{"formula": "*OSiO → *SiO + *O on Al3Ti(110) (Al-terminated)", "xc": "harmonic transition-state theory on r2SCAN+rVV10//rev-vdW-DF2", "remark": "the same calculation in rev-vdW-DF2 missed its lab check on barriers; the surface itself rearranges", "base-10 logarithm of the forward reaction rate constant in s⁻¹ at 200 °C": 9.2, "base-10 logarithm of the forward reaction rate constant in s⁻¹ at 300 °C": 9.9, "base-10 logarithm of the forward reaction rate constant in s⁻¹ at 400 °C": 10.5}
{"formula": "H-elimination step cyclo[C(C)CHCHCHCH]* → cyclo[C(C)CCHCHCH]* + H* on an Rh(211) slab", "xc": "harmonic transition-state theory on optB88-vdW//rev-vdW-DF2", "remark": "the same calculation in rev-vdW-DF2 missed its lab check on barriers", "base-10 logarithm of the forward reaction rate constant in s⁻¹ at 200 °C": 4.5, "base-10 logarithm of the forward reaction rate constant in s⁻¹ at 300 °C": 6.0, "base-10 logarithm of the forward reaction rate constant in s⁻¹ at 400 °C": 7.1, "log10 of the reverse rate constant in s⁻¹ at 300 °C, per site at unit coverages": 8.3}
{"formula": "cyclo[C(C(C)(CH3))CHCHC(CH2)CHCH]* + O* → cyclo[C(C(C)(CH3))CHCHC(CH)CHCH]* + OH* on Ru(10-11)", "xc": "harmonic transition-state theory on RPBE//rev-vdW-DF2", "log10 of the site-normalized forward rate constant in s⁻¹ at unit coverages, 200 °C": -0.7, "log10 of the site-normalized forward rate constant in s⁻¹ at unit coverages, 300 °C": 1.7, "log10 of the site-normalized forward rate constant in s⁻¹ at unit coverages, 400 °C": 3.4, "log10 of the reverse rate constant in s⁻¹ at 300 °C, per site at unit coverages": 7.0}
{"formula": "NiAl(110), Al/Ni-terminated: cyclo[CH(CH2CH3)CH2CH2CH2CH2]* → cyclo[C(CH2CH3)CH2CH2CH2CH2]* + H*", "xc": "harmonic transition-state theory on RPBE//rev-vdW-DF2", "remark": "the barrier may be too low, as DFT didn't follow the whole path; the reactant is unbound in this method, so this means little", "base-10 logarithm of the forward reaction rate constant in s⁻¹ at 200 °C": -3.5, "base-10 logarithm of the forward reaction rate constant in s⁻¹ at 300 °C": -0.8, "base-10 logarithm of the forward reaction rate constant in s⁻¹ at 400 °C": 1.2}
{"formula": "the reaction Al(N(CH3)2)2Br* → Al(N(CH3)2)Br* + N(CH3)2* on Al/Sc-terminated Al3Sc(111)", "xc": "harmonic transition-state theory on optB88-vdW//rev-vdW-DF2", "remark": "the same calculation in rev-vdW-DF2 missed its lab check on barriers", "base-10 logarithm of the forward reaction rate constant in s⁻¹ at 200 °C": 6.4, "base-10 logarithm of the forward reaction rate constant in s⁻¹ at 300 °C": 7.6, "base-10 logarithm of the forward reaction rate constant in s⁻¹ at 400 °C": 8.4, "log10 of the reverse rate constant in s⁻¹ at 300 °C, per site at unit coverages": 7.6, "log10 of the reactive uptake coefficient per gas-surface collision at T = 300 °C": 0.0}
{"formula": "reaction Ta(NH2)* → Ta* + NH2* on N-terminated ε-TaN(10-11)", "xc": "harmonic transition-state theory on optB88-vdW//rev-vdW-DF2", "remark": "the same calculation in rev-vdW-DF2 missed its lab check on barriers", "base-10 logarithm of the forward reaction rate constant in s⁻¹ at 200 °C": 2.8, "base-10 logarithm of the forward reaction rate constant in s⁻¹ at 300 °C": 4.5, "base-10 logarithm of the forward reaction rate constant in s⁻¹ at 400 °C": 5.8, "log10 of the reverse rate constant in s⁻¹ at 300 °C, per site at unit coverages": 6.0}
{"formula": "the reaction SiC* → C* + Si* on Co/Si-terminated CoSi(100)", "xc": "harmonic transition-state theory on RPBE//rev-vdW-DF2", "base-10 logarithm of the forward reaction rate constant in s⁻¹ at 200 °C": 3.2, "base-10 logarithm of the forward reaction rate constant in s⁻¹ at 300 °C": 4.8, "base-10 logarithm of the forward reaction rate constant in s⁻¹ at 400 °C": 6.0}
{"formula": "dissociation step *SiH2CH2CHCH2 → *CH2CHCH2 + *SiH2 on the (110) facet of CoSi2 terminated by both Co and Si", "xc": "harmonic transition-state theory on rev-vdW-DF2", "remark": "this method missed its lab check on barriers; the barrier may be too low, as DFT didn't follow the whole path; a much lower path may exist", "base-10 logarithm of the forward reaction rate constant in s⁻¹ at 200 °C": 2.8, "base-10 logarithm of the forward reaction rate constant in s⁻¹ at 300 °C": 4.9, "base-10 logarithm of the forward reaction rate constant in s⁻¹ at 400 °C": 6.3, "log10 of the reverse rate constant in s⁻¹ at 300 °C, per site at unit coverages": 7.1}
{"formula": "the reaction Mo(PF)F2* → Mo(PF)F* + F* on Mo(110)", "xc": "harmonic transition-state theory on optB88-vdW//rev-vdW-DF2", "remark": "the same calculation in rev-vdW-DF2 missed its lab check on barriers", "base-10 logarithm of the forward reaction rate constant in s⁻¹ at 200 °C": 10.2, "base-10 logarithm of the forward reaction rate constant in s⁻¹ at 300 °C": 10.5, "base-10 logarithm of the forward reaction rate constant in s⁻¹ at 400 °C": 10.7, "log10 of the reverse rate constant in s⁻¹ at 300 °C, per site at unit coverages": 8.3}
{"formula": "surface reaction CCHO_ads → HCO_ads + C_ads over Ir(111)", "xc": "harmonic transition-state theory on RPBE//rev-vdW-DF2", "base-10 logarithm of the forward reaction rate constant in s⁻¹ at 200 °C": 1.5, "base-10 logarithm of the forward reaction rate constant in s⁻¹ at 300 °C": 3.3, "base-10 logarithm of the forward reaction rate constant in s⁻¹ at 400 °C": 4.5, "log10 of the reverse rate constant in s⁻¹ at 300 °C, per site at unit coverages": 5.8}
{"formula": "the reaction SiClF3* → SiClF2* + F* on Si-terminated C49-TiSi2(021) (axes a < c < b)", "xc": "harmonic transition-state theory on optB88-vdW//rev-vdW-DF2", "remark": "the same calculation in rev-vdW-DF2 missed its lab check on barriers; DFT didn't follow the whole path", "base-10 logarithm of the forward reaction rate constant in s⁻¹ at 200 °C": 6.3, "base-10 logarithm of the forward reaction rate constant in s⁻¹ at 300 °C": 7.3, "base-10 logarithm of the forward reaction rate constant in s⁻¹ at 400 °C": 7.9, "log10 of the reverse rate constant in s⁻¹ at 300 °C, per site at unit coverages": 3.6, "log10 of the reactive uptake coefficient per gas-surface collision at T = 300 °C": -5.9}
{"formula": "the reaction NiCl2* + SiH3* → NiCl* + SiH3Cl* on Si-terminated NiSi2(111)", "xc": "harmonic transition-state theory on r2SCAN+rVV10//rev-vdW-DF2", "remark": "the same calculation in rev-vdW-DF2 missed its lab check on barriers; the saddle is only one stage's, and another may be higher; DFT didn't follow the whole path", "log10 of the site-normalized forward rate constant in s⁻¹ at unit coverages, 200 °C": 2.9, "log10 of the site-normalized forward rate constant in s⁻¹ at unit coverages, 300 °C": 4.5, "log10 of the site-normalized forward rate constant in s⁻¹ at unit coverages, 400 °C": 5.6, "log10 of the reverse rate constant in s⁻¹ at 300 °C, per site at unit coverages": 4.1}
{"formula": "CHOH(ads) → CH(ads) + OH(ads) on Si-terminated t-WSi2(112)", "xc": "harmonic transition-state theory on optB88-vdW//rev-vdW-DF2", "remark": "the same calculation in rev-vdW-DF2 missed its lab check on barriers; the surface itself rearranges", "base-10 logarithm of the forward reaction rate constant in s⁻¹ at 200 °C": 7.5, "base-10 logarithm of the forward reaction rate constant in s⁻¹ at 300 °C": 8.4, "base-10 logarithm of the forward reaction rate constant in s⁻¹ at 400 °C": 9.1, "log10 of the reverse rate constant in s⁻¹ at 300 °C, per site at unit coverages": -9.5}
{"formula": "surface reaction CH3N(CH)CH3_ads → CH3N(CH)CH2_ads + H_ads on single-crystal Cu(111)", "xc": "harmonic transition-state theory on rev-vdW-DF2", "remark": "this method missed its lab check on barriers", "base-10 logarithm of the forward reaction rate constant in s⁻¹ at 200 °C": 2.8, "base-10 logarithm of the forward reaction rate constant in s⁻¹ at 300 °C": 4.4, "base-10 logarithm of the forward reaction rate constant in s⁻¹ at 400 °C": 5.6, "log10 of the reverse rate constant in s⁻¹ at 300 °C, per site at unit coverages": 8.5}
{"formula": "splitting of surface-bound HF into adsorbed fluorine and hydrogen atoms on Si-terminated tetragonal MoSi2(112)", "xc": "harmonic transition-state theory on r2SCAN+rVV10//rev-vdW-DF2", "remark": "the same calculation in rev-vdW-DF2 missed its lab check on barriers; the surface itself rearranges", "base-10 logarithm of the forward reaction rate constant in s⁻¹ at 200 °C": 9.1, "base-10 logarithm of the forward reaction rate constant in s⁻¹ at 300 °C": 9.5, "base-10 logarithm of the forward reaction rate constant in s⁻¹ at 400 °C": 9.8, "log10 of the reverse rate constant in s⁻¹ at 300 °C, per site at unit coverages": -8.5, "log10 of the reactive uptake coefficient per gas-surface collision at T = 300 °C": -1.8}
{"formula": "reaction N(CH3)2* → CH3NCH2* + H* on Si-terminated ZrSi2(021) (axes c < a < b)", "xc": "harmonic transition-state theory on optB88-vdW//rev-vdW-DF2", "remark": "the same calculation in rev-vdW-DF2 missed its lab check on barriers", "base-10 logarithm of the forward reaction rate constant in s⁻¹ at 200 °C": 0.4, "base-10 logarithm of the forward reaction rate constant in s⁻¹ at 300 °C": 2.6, "base-10 logarithm of the forward reaction rate constant in s⁻¹ at 400 °C": 4.2, "log10 of the reverse rate constant in s⁻¹ at 300 °C, per site at unit coverages": 4.6}
{"formula": "the reaction Co(tmeda)Cl2* + Al* → Co(tmeda)Cl* + AlCl* on Al/Co-terminated CoAl(110)", "case": "tmeda: tetramethylethylenediamine", "xc": "harmonic transition-state theory on optB88-vdW//rev-vdW-DF2", "remark": "the same calculation in rev-vdW-DF2 missed its lab check on barriers; the path may rise further; only an estimate, as no saddle converged; further bonds break past the saddle", "log10 of the site-normalized forward rate constant in s⁻¹ at unit coverages, 200 °C": 4.8, "log10 of the site-normalized forward rate constant in s⁻¹ at unit coverages, 300 °C": 6.0, "log10 of the site-normalized forward rate constant in s⁻¹ at unit coverages, 400 °C": 6.9, "log10 of the reverse rate constant in s⁻¹ at 300 °C, per site at unit coverages": -7.3}
{"formula": "the reaction CH3* → CH2* + H* on W(110)", "xc": "harmonic transition-state theory on r2SCAN+rVV10//rev-vdW-DF2", "remark": "the same calculation in rev-vdW-DF2 missed its lab check on barriers", "base-10 logarithm of the forward reaction rate constant in s⁻¹ at 200 °C": 8.0, "base-10 logarithm of the forward reaction rate constant in s⁻¹ at 300 °C": 8.9, "base-10 logarithm of the forward reaction rate constant in s⁻¹ at 400 °C": 9.6, "log10 of the reverse rate constant in s⁻¹ at 300 °C, per site at unit coverages": 3.4}
{"formula": "*MoO2Br2 → *MoO2Br + *Br on Mo3Si(110) (Si-terminated)", "xc": "harmonic transition-state theory on optB88-vdW//rev-vdW-DF2", "remark": "the same calculation in rev-vdW-DF2 missed its lab check on barriers; it probably has a faster way to split", "base-10 logarithm of the forward reaction rate constant in s⁻¹ at 200 °C": 8.2, "base-10 logarithm of the forward reaction rate constant in s⁻¹ at 300 °C": 9.0, "base-10 logarithm of the forward reaction rate constant in s⁻¹ at 400 °C": 9.7, "log10 of the reverse rate constant in s⁻¹ at 300 °C, per site at unit coverages": 8.8, "log10 of the reactive uptake coefficient per gas-surface collision at T = 300 °C": 0.0}
{"formula": "CH3N_ad → CH3_ad + N_ad on δ-Ni2Si (100) (Ni-terminated, axes b < a < c)", "xc": "harmonic transition-state theory on r2SCAN+rVV10//rev-vdW-DF2", "remark": "the same calculation in rev-vdW-DF2 missed its lab check on barriers", "base-10 logarithm of the forward reaction rate constant in s⁻¹ at 200 °C": -1.0, "base-10 logarithm of the forward reaction rate constant in s⁻¹ at 300 °C": 1.5, "base-10 logarithm of the forward reaction rate constant in s⁻¹ at 400 °C": 3.3, "log10 of the reverse rate constant in s⁻¹ at 300 °C, per site at unit coverages": 2.5}
{"formula": "surface reaction CF2O_ads → CF2_ads + O_ads on single-crystal Co(0001)", "xc": "harmonic transition-state theory on r2SCAN+rVV10//rev-vdW-DF2", "remark": "the same calculation in rev-vdW-DF2 missed its lab check on barriers", "base-10 logarithm of the forward reaction rate constant in s⁻¹ at 200 °C": 7.6, "base-10 logarithm of the forward reaction rate constant in s⁻¹ at 300 °C": 8.6, "base-10 logarithm of the forward reaction rate constant in s⁻¹ at 400 °C": 9.3, "log10 of the reverse rate constant in s⁻¹ at 300 °C, per site at unit coverages": 6.1, "log10 of the reactive uptake coefficient per gas-surface collision at T = 300 °C": -3.2}
{"formula": "reaction Rh(CO)2* → Rh(CO)* + CO* on Si-terminated MnP-type RhSi(011) (axes b < a < c)", "xc": "harmonic transition-state theory on r2SCAN+rVV10//rev-vdW-DF2", "remark": "the same calculation in rev-vdW-DF2 missed its lab check on barriers", "base-10 logarithm of the forward reaction rate constant in s⁻¹ at 200 °C": 1.6, "base-10 logarithm of the forward reaction rate constant in s⁻¹ at 300 °C": 3.5, "base-10 logarithm of the forward reaction rate constant in s⁻¹ at 400 °C": 4.9, "log10 of the reverse rate constant in s⁻¹ at 300 °C, per site at unit coverages": 9.6}
{"formula": "surface reaction SiI* + H* → HI* + Si* on the Ni/Si-terminated NiSi(111) surface", "xc": "harmonic transition-state theory on optB88-vdW//rev-vdW-DF2", "remark": "the same calculation in rev-vdW-DF2 missed its lab check on barriers", "log10 of the site-normalized forward rate constant in s⁻¹ at unit coverages, 200 °C": -4.1, "log10 of the site-normalized forward rate constant in s⁻¹ at unit coverages, 300 °C": -1.1, "log10 of the site-normalized forward rate constant in s⁻¹ at unit coverages, 400 °C": 1.0, "log10 of the reverse rate constant in s⁻¹ at 300 °C, per site at unit coverages": 11.4}
{"formula": "Al(C2H5)Cl* → AlCl* + C2H5* step on the Al-terminated (110) facet of γ-TiAl", "xc": "harmonic transition-state theory on optB88-vdW//rev-vdW-DF2", "remark": "the same calculation in rev-vdW-DF2 missed its lab check on barriers", "base-10 logarithm of the forward reaction rate constant in s⁻¹ at 200 °C": 8.1, "base-10 logarithm of the forward reaction rate constant in s⁻¹ at 300 °C": 8.8, "base-10 logarithm of the forward reaction rate constant in s⁻¹ at 400 °C": 9.3, "log10 of the reverse rate constant in s⁻¹ at 300 °C, per site at unit coverages": 11.4}